crystal, case, method, net Bader charge of the reacting V atom at the saddle point [e]
α-cristobalite SiO2(101) terminated by 4.9 non-geminal single silanol groups per nm², "reaction O-H* + VOCl3 → O-VCl3(OH)* (addition across a double bond), surface supercell of 1.63 nm²", r²SCAN+rVV10, 2.14